First-principles data

According to DFT-LDA, CdPbTeO6 [P312, trigonal] has a volume of 12.8 Å³/atom.
At the optPBE-vdW level, TiHf2Ge6 [C222] shows a volume of 17.6 Å³/atom.
According to GGA-PBEsol, MgZn3Se2Te2 [Amm2] has a volume of 26.1 Å³/atom.
At the vdW-DF3-opt1 level, CsMgBr3 [P63/mmc, hexagonal] shows a volume of 31.2 Å³/atom.
According to OFR2, HfIr2In [I4/mmm, tetragonal] has a volume of 16.6 Å³/atom.
At the r2SCAN meta-GGA level, Ta5NbIr2Ni4 [I4/mmm, tetragonal] shows a volume of 14.7 Å³/atom.
At the r2SCAN meta-GGA level, double perovskite Ba2CdWO6 shows a volume of 14.6 Å³/atom.
At the GGA-PBEsol level, Ni2CuGa [P4/mmm, tetragonal] shows a volume of 11.2 Å³/atom.
At the r2SCAN meta-GGA level, YScInN3 [Imm2] (-1.5% biaxial strain in the (001) plane) shows a volume of 12.7 Å³/atom.
At the DFT-LDA level, TlSe-type In0.5Ga0.5Te shows a volume of 27.6 Å³/atom.
At the r2SCAN+SOC level, Nb2IrPt5 [I4/mmm, tetragonal] (under uniaxial strain of -1% in the [100] direction) shows a volume of 15.5 Å³/atom.
According to LAK, SrNi2Ga3 [P6/mmm, hexagonal] has a volume of 17.5 Å³/atom.